Pd3NiS4 (No. 84), (101) surface plane, sites: 1 by the study of adsorption in the RPA (on RPBE's orbitals and r²SCAN's structures) -> E_ads(C) from the RPA 2.95 eV